| crystal | symmetry | case | functional | remark | result |
|---|---|---|---|---|---|
| Ag2VPO6 | C2/m, monoclinic | under 4 GPa | GGA-PBEsol | without LO-TO splitting | highest Γ-point phonon frequency 1050 cm⁻¹ |
| LaCo2Ag | P4/mmm, tetragonal | - | GGA-PBEsol | - | lowest zone-center optical phonon frequency (negative if imaginary) 69.17 cm⁻¹ |
| AsSe2 | P21 | - | r2SCAN+D3(BJ) | - | volume per atom 25.7 Å³ per atom |
| Zn4OTe3 | P-43m, cubic | +1.5% (001) biaxial strain | AM05 | - | volume per atom 23.5 Å³ per atom |
| ordered Cs1.5Na1.5P | R-3m, rhombohedral | - | GGA-PBEsol | - | lowest zone-center optical phonon frequency (negative if imaginary) 17.68 cm⁻¹ |
| Sc6Ir3Cu2Ag | Immm | - | r²SCAN | - | E_form -0.75 eV atom⁻¹ |
| In3AlBi4 | Pm | - | r2SCAN+rVV10 | - | density of electronic states g(E) within roughly 0.2 eV on either side of the Fermi level 0.032 states/eV per atom |
| LaGaSe2 | P21 | - | HSE | - | lowest zone-center optical phonon frequency (negative if imaginary) 49.90 cm⁻¹ |
| ordered Mg0.75Cd0.25O | P3m1, trigonal | - | PET-OMAD-S (machine-learned potential) | - | polycrystalline shear modulus in the Voigt-Reuss-Hill approximation 37.19 GPa; VRH Young's modulus 100.4 GPa; elastic modulus C11 157.9 GPa; elastic modulus C12 87.76 GPa; elastic modulus C13 80.76 GPa; elastic modulus C33 195.6 GPa |
| Bi3S3O2 | I4/mmm | +0.8% biaxial strain in the (001) plane | PET-OMat-S+D3(BJ) (machine-learned potential) | without LO-TO splitting | highest Γ-point phonon frequency 521 cm⁻¹ |
| Mo3In | P4/mmm, tetragonal | - | optB88-vdW | - | E_form 0.28 eV atom⁻¹ |
| InZnRhO4 | Imma | - | HSEsol | - | polycrystalline transverse sound velocity 3.020 km s⁻¹; θD from the mean sound velocity 447.8 K |
| TiNi6In | P4/mmm, tetragonal | cell parameters taken from VNi6In | LDA | - | density of electronic states g(E) within roughly 0.2 eV on either side of the Fermi level 0.754 states/eV per atom |
| BaSr3Hg4In4 | Pm, monoclinic | - | PET-OMat-S (machine-learned potential) | - | lowest zone-center optical phonon frequency (negative if imaginary) 31.29 cm⁻¹ |
| CaAu2AgZn2 | P-3m1, trigonal | - | GGA-PBEsol | - | lowest zone-center optical phonon frequency (negative if imaginary) 59.54 cm⁻¹ |
| Ag2TeI6 | R-3, rhombohedral | - | optB88-vdW | without LO-TO splitting | highest Γ-point phonon frequency 150 cm⁻¹ |